1. RuCuAl$_{4}$ [P4/mmm]: MACE-MPA-0 (machine-learned potential) average volume per atom 16.6 Å³ per atom
2. Mo$_{3}$WSi$_{8}$ [Immm]: CHGNet 0.3.0 (machine-learned potential) average volume per atom 13.6 Å³ per atom